DFT results

| Crystal | Method | Remark | Harmonic heat capacity (100 K) [J/(g K)] | Harmonic heat capacity (150 K) [J/(g K)] | Harmonic heat capacity (200 K) [J/(g K)] | Harmonic heat capacity (250 K) [J/(g K)] | Harmonic heat capacity (300 K) [J/(g K)] | Harmonic heat capacity (400 K) [J/(g K)] |
|---|---|---|---|---|---|---|---|---|
| glassy Si₀.₁₀₈B₀.₃₁₁C₀.₅₈₁:H (26 at.% H, density 2.093 g/cm³) | r2SCAN+rVV10 | a learned potential made the glass | 0.189 | 0.376 | 0.578 | 0.779 | 0.967 | 1.28 |